Computed values

Formula & Space group & System & Method & Remark & Result & experiment \\
\hline
AgCd₂AlS₄ & Pmn2₁ & - & DFT (PBEsol) & - & formation energy -0.7 eV per atom & - \\
6H-SiC & P6₃mc & P63mc starting geometry & DFT (PBEsol) & - & computed band gap 1.9 eV & band gap 3.05 eV (6H, approximate) \\
RuCrN₂ & P3m1 & - & DFT (PBEsol) & doubtful: it includes the strain energy of another functional's geometry & formation energy -0.2 eV per atom & - \\
LiH & P6₃/mmc & - & vdW-DF & - & lowest optical phonon at the zone centre (negative if imaginary) -55.07 cm⁻¹ & - \\
Co2AuIn2 & P3m1 & - & r2SCAN meta-GGA & doubtful: it includes the strain energy of another functional's geometry & formation energy 0.1 eV per atom & - \\
ordered Zr₀.₅Ti₀.₅S₂ & P3̄m1 & - & optB88-vdW & - & lowest optical phonon at the zone centre (negative if imaginary) -60.48 cm⁻¹ & - \\
ordered W₀.₅Mo₀.₅Se₂ & Pmma & (100)-plane biaxial strain: +3%, cell clamped out of plane & PBE+D3(BJ) & without LO-TO splitting & highest zone-center phonon 328 cm⁻¹ & - \\
cubic SrHfO₃ & Pm3̄m & P = 8 GPa & PET-MAD-S 1.6 (machine-learned potential) & without LO-TO splitting & highest zone-center phonon 649 cm⁻¹ & - \\
ordered Mg₀.₂₅Zn₀.₇₅O & Cm & +1.8% shear deformation between [010] and [100] & DFT-LDA & - & energy relative to the unstrained cell 0.437 meV/atom; shear stress 0.703 GPa & - \\
HfSi₅N₈ & F4̄3m & - & DFT (PBEsol) & - & electron effective mass 0.49 electron masses & - \\
HgMg3S2Se2 & Cmm2 & - & DFT (PBEsol) & - & shear modulus (Hill average) 15.89 GPa; Young's modulus (Hill average) 43.36 GPa; Poisson's ratio (Hill average) 0.364; longitudinal speed of sound in a polycrystal 4.245 km/s; transverse speed of sound in a polycrystal 1.963 km/s & - \\
cubic perovskite CaHfO3 & Pm-3m & - & DFT (PBE) & - & electron effective mass 0.52 electron masses & - \\
antifluorite Rb₂S & Fm3̄m & - & RPBE & - & formation energy -1.0 eV per atom & formation enthalpy -83.2 kcal/mol, or -1.2 eV/atom (298 K) \\
YSc₂In₃N₆ & I4mm & - & PET-OMAD-S (machine-learned potential) & - & shear modulus (Hill average) 108.1 GPa; Young's modulus (Hill average) 269.3 GPa; highest zone-centre vibration of the computed cell 616.0 cm⁻¹; energy relative to the P4mm order with 40% unlike pairs -4.320 meV/atom; Poisson's ratio (Hill average) 0.246; longitudinal speed of sound in a polycrystal 6.889 km/s & - \\
Li₆In₅Al & P3m1 & P = 2.5 GPa & DFT-LDA & - & volume 17 Å³ per atom & - \\
MnFePd₃Ni₃ & P4̄m2 & - & DFT-LDA & - & density of states within about 0.2 eV of the Fermi level 0.785 states/eV per atom; spin polarisation near the Fermi level -44.09 %; largest spin moment on one atom 3.426 μB & - \\
HfZrGe2O8 & C2/m & - & DFT (PBE) & - & electron effective mass 0.34 electron masses & - \\
Al₃As₂Sb & Imm2 & - & r2SCAN meta-GGA & doubtful & hole mass (harmonic mean over directions) 0.238 m_e & - \\
InF₃ & Pm3̄m & at the lattice parameters of ScF₃ & DFT (PBEsol) & - & shear modulus (Hill average) 36.55 GPa; Young's modulus (Hill average) 100.8 GPa; elastic constant C11 333.1 GPa; elastic constant C12 42.15 GPa; elastic constant C44 6.72 GPa & - \\
TiSiC₂ & R3m & -2% biaxial strain parallel to (0001) & DFT (PBEsol) & - & computed band gap 1.2 eV & - \\
Ti₂Ta & P3m1 & - & DFT (PBEsol) & - & formation energy 0.1 eV per atom & - \\
CeHf₃Si₄ & Pm & under uniaxial strain of -0.5% in the [100] direction & r2SCAN meta-GGA & - & energy relative to the unstrained cell 0.348 meV/atom; uniaxial stress, positive in tension -1.118 GPa & - \\
Ba₂TiNbO₆ & P4/mmm & - & DFT (PBEsol) & - & density 6.456 g/cm³; mean distance to the nearest neighbour 2.174 Å; lattice constant a 4.038 Å; lattice constant c 8.066 Å; mean distance from the Ti site to its 6 nearest neighbours 2.018 Å & - \\
ZrWC₂ & P6̄m2 & - & DFT (PBE) & - & bulk modulus 289 GPa & - \\